Simulation summary

| Compound | Space group | Theory | Remark | Energy of mixing ΔE_mix (reference states: Pd4Te and Pd4Se, both in space group Fdd2) [meV/atom] |
|---|---|---|---|---|
| Pd8TeSe | C2 | PET-OMAD-S (machine-learned potential) | doubtful: the cell and its end members may not have kept one structure | -11.44 |